Simulation summary

compound & space group & system & method & remark & result \\
\hline
Si3N4 & P63/m & β-Si3N4-type structure, in shear on (01-10) along [0001], other stresses relaxed & DFT-r2SCAN & on a k-mesh that may miss the band edges & calculated band gap at 0% shear strain 4.99 eV; calculated band gap at 1.4% shear strain 5.00 eV; calculated band gap at 3.5% shear strain 5.01 eV; calculated band gap at 7% shear strain 5.07 eV; calculated band gap at 10.5% shear strain 4.99 eV; calculated band gap at 14% shear strain 4.83 eV \\
ZB GaN containing 33.3% scandium (cation basis) & - & zero external stress, random alloy modelled by one Ga32Sc16N48 SQS & DFT-r2SCAN & not checked against measurements & relative energy with respect to the wurtzite phase 29.5 meV per formula unit \\
Ta vacancy (V_Ta) in amorphous Ta39Al14N47 & - & averaged over sites & RPBE on r²SCAN geometries & not checked against measurements; a learned potential made the glass; sites were chosen for an easy hop of the host's atom & Em (adjacent Ta atom into the vacancy) 1.44 eV \\
an interstitial N2 molecule in amorphous In-Zn oxide (In:Zn = 2:1) & - & at a site beside a void where it rests at charge 0 as an N2 molecule, with N bonded to In at 2.61 Å, and N bonded to no metal, Fermi level at the conduction band minimum, against N2 gas & DFT-HSE06 & a learned potential made the glass; not checked against measurements; without dispersion; one site in one model & E_form, charge state 0 1.66 eV \\
amorphous indium gallium zinc oxide with an atomic ratio of In:Ga:Zn = 2:2:1 & - & O atom (bonded to 2 Ga and 1 Zn; 2.88 Å from the defect) at interstitial H (charge -1; as H on metal; nearest metals Zn at 1.6 Å, In at 2.0 Å, In at 3.3 Å, Ga at 3.4 Å and In at 3.6 Å) & HSE06 on r²SCAN geometries & such values missed their lab check; a learned potential made the glass; usually not the lowest form at this charge; includes a lasting rearrangement of the glass; the sign means little, as η is near 1 & C_Q(¹⁷O) 5.15 MHz \\
two-atom system of uncharged N and S in free space & - & lowest state found, E_int/Vnn, with Vnn the nuclear repulsion energy & scalar-relativistic r²SCAN & not checked against measurements & screening function at r = 0.35 Å 0.171; screening function at r = 0.4 Å 0.138; screening function at r = 0.45 Å 0.114; screening function at r = 0.5 Å 0.0956; screening function at r = 0.6 Å 0.0703; screening function at r = 0.7 Å 0.0511 \\
cubic GaN & No. 216 & CTB on (111), rotation twin & r²SCAN with an RPA correction & not checked against measurements & fault energy per unit area -33.6 mJ/m² \\
Ge–H bond cleavage by H2O in the Ge(SiH3)(OH)2–H cluster model of SiGe in aqueous solution & - & +3 explicit H2O, pure H2O, associative & LC-ωPBE-D3(BJ)/SMD//B3LYP-D4 & this method missed its lab check; the change with temperature is unreliable; ωB97M-V's barriers for Ge and SiGe are far above those from measured etch rates & decadic logarithm of the Eyring–Polanyi rate per bond in s⁻¹ at 80 °C in neat water -10.0; decadic logarithm of the Eyring–Polanyi rate per bond in s⁻¹ at 160 °C in neat water -7.3 \\
Ge(110), with one H on each top Ge atom & - & etch step (*Ge)(*GeH)2GeH + H2O(g) + H2O(g) → (*Ge)(*GeH)2Ge(OH) + H2(g) + H2O(g) (H2O replacing H, with a second H2O as the proton's relay), 1.36 nm² cell & HSE06-D3(BJ)//r²SCAN+rVV10 with a CCSD(T) cluster correction & r2SCAN+rVV10 missed its lab check on barriers & activation energy from the adsorbed state 2.18 eV; energy of the transition state with respect to the infinitely separated reactants 1.74 eV; backward activation energy Ea,b (adsorbed products as reference) 2.07 eV \\
amorphous InGaZnO4 cooled from the melt at 3 K/ps & - & O atom (bonded to 1 In, 1 Ga and 1 Zn at 1.82 to 2.09 Å), quenched structure 5, no defects & r²SCAN with semicore states & such values missed their lab check; a learned potential made the glass & C_Q(¹⁷O) 5.73 MHz \\
amorphous indium gallium zinc oxide with an atomic ratio of In:Ga:Zn = 2:1:1 & - & In atom (bonded to 6 O; 3.92 Å from the defect) at an O vacancy holding one H (charge +1; as H on metal; the missing O was bonded to 2 In and 2 Zn; nearest metals Zn at 2.0 Å, In at 2.2 Å, In at 2.2 Å, Zn at 2.5 Å and Zn at 3.5 Å) & DFT-r2SCAN & such values missed their lab check, which had only other elements; a learned potential made the glass & ¹¹⁵In NMR quadrupolar coupling parameter C_Q -241 MHz; asymmetry parameter η of the electric field gradient tensor 0.84 \\
cubic OsAl & No. 221 & Cl at a vacancy trap on the Al sublattice, Cl with 4 Al and 3 Os neighbors, one Os leaving its site to form the antisite Os_Al, incl. vacancy formation, μ_Cl from HCl consumed and H2 released, μ_Al from pure Al & RPBE on rescaled r²SCAN geometries & not checked against measurements & heat of solution without zero-point correction 5.60 eV; energy of dissolution (r2SCAN ZPVE included) 5.59 eV \\
a-GaZnO (Ga:Zn = 1:5) & - & Ga atom (bonded to 4 O; 2.46 Å from the defect) at interstitial H (charge -1; as a hydroxyl; nearest metals Zn at 2.3 Å, Zn at 2.4 Å, Ga at 2.5 Å, Zn at 2.5 Å and Zn at 2.6 Å) & LAK on r²SCAN geometries & such values missed their lab check; a learned potential made the glass; it may ionize in a larger cell; metals trap two of the electrons, and in HSE06 such forms are almost never as stable as charge +1; includes a lasting rearrangement of the glass & ⁷¹Ga C_Q 20.2 MHz \\
bulk ZrF4 & C2/c & etch reaction ZrF4(s) + C2H6(g) → ZrF3(C2H5)(g) + HF(g) & RPBE//r²SCAN+rVV10 & only r2SCAN+rVV10 has a lab check's verdict & overall reaction energy per atom removed 2.80 eV \\
splitting of a free NH2OH molecule into neutral H2NO and H fragments & - & parent molecule: hydroxylamine & ωB97M-V//ωB97X-D3(BJ) & not checked against measurements & bond strength (BDE, 0 K) 3.15 eV \\
first-order saddle point on the gas-phase ligand-exchange pathway from GeCl4 + AlH3 to GeHCl3 + AlH2Cl & - & via the spin-singlet route & ωB97X-D3(BJ) & - & distance between the Al and Cl atoms of the bond being made 2.44 Å; Mayer bond order (MBO) of the Al–Cl bond being formed 0.43 \\